First-principles data

Sr2BiTaO6 [Pmm2] by PBEsol (remark: doubtful) -> m_e* 2.23 m₀
WMoTe4, 2D sheet, +6% uniaxial strain along the shortest lattice vector by GLLB-SC -> m_e* 0.36 m₀
Zr3Ge3N8 [R3] by PBE -> m_e* 2.17 m₀
CaTiO3 [Pm-3m], on the lattice of PbTiO3 by PBEsol+U -> m_e* 0.62 m₀